- GeNi₃Ti₂ (P6₃/mmc), (101̄3)-oriented surface: r²SCAN surface energy 2.08 J/m²
- GeScTe₄ (Cmc2₁), neutral tellurium monovacancy (V_Te): r²SCAN+D4 change of the net moment by a vacancy 0.00 μB